Computed values

compound; system; functional; remark; result
rutile polymorph of TiO2; monodomain C2/m phase in a (111) film, in-plane lattice taken 25% of the way from unstrained to that of RuO2, ideal rutile axes a ≤ b, fixed cell at 0 K; LDA; "the same calculation in r2SCAN+rVV10 missed its lab check; undoped rutile TiO2 comes out much too soft"; "average total (electronic + ionic) dielectric constant 253; static out-of-plane permittivity 297; static dielectric constant ε0 in the a direction 208; static κ along the b axis 208; εc(0) 341"
polar orthorhombic (Pca21) ZrO2 with La on 12.5% of the cation sites and compensating vacancies on 3.12% of the O sites, with the dopants filling adjacent cation planes in turn, normal to the polar phase's a axis; stress-free, Zr28La4O62 cell; r²SCAN+rVV10; a more distorted form of the stress-free polar phase is lower; "εr^S (static, mean) 30.9; long-axis (a) static dielectric constant, strain-clamped 24.0; ε22(0), electronic plus ionic, at fixed strain 32.4; εcc(0) at fixed strain, c being the polar axis 36.4"